First-principles data

* SnNa in P4/mmm, No. 123: WC theoretical band gap 0.00 eV
* Ge2SiC in P-4m2, -1.5% biaxial strain in the (001) plane: DFT-PBEsol volume 16.0 Å³/atom
* L21 Ni2MgSb: DFT-PBEsol (remark: doubtful: differences from other cells or methods may come from unequal k-meshes, smearings or other settings) shear modulus (Hill average) 46.94 GPa, Young's modulus (Hill average) 125.5 GPa, elastic constant C11 159.4 GPa, elastic constant C12 112.7 GPa, elastic constant C44 74.71 GPa
* B4 zinc oxide: DFT-PBEsol lattice constant a 3.231 Å, lattice constant c 5.216 Å, density 5.730 g/cm³, mean distance to the nearest neighbour 1.970 Å, shortest distance from Zn to its first shell of neighbours 1.970 Å, longest distance from Zn to its first shell of neighbours 1.977 Å; vs lab value: a = 3.25, c = 5.21 Å, density = 5.61 g/cm³ (bulk)